[transition-state theory on ωB97M-V//PBE0-D3(BJ)] gas-phase reaction AlH2(NiPr2) → AlH + HNiPr2 (remark: not checked against measurements; the program warned about an electronic state): decadic logarithm of k∞ in s⁻¹ at a temperature of 200 °C = -17.7, decadic logarithm of k∞ in s⁻¹ at a temperature of 300 °C = -12.3, decadic logarithm of k∞ in s⁻¹ at a temperature of 400 °C = -8.5
[r2SCAN+rVV10] a free-standing (110) film of 8 cation layers cut from monoclinic (P21/c) HfO2, at -3% biaxial strain, bare (remark: not checked against measurements): mean metal–ligand bond distance ⟨d⟩ in metal layer 1 numbered from the surface and averaged over the two faces = 2.042 Å, mean metal–ligand bond distance ⟨d⟩ in metal layer 2 numbered from the surface and averaged over the two faces = 2.103 Å, mean metal–ligand bond distance ⟨d⟩ in metal layer 3 numbered from the surface and averaged over the two faces = 2.101 Å, mean metal–ligand bond distance ⟨d⟩ in metal layer 4 numbered from the surface and averaged over the two faces = 2.106 Å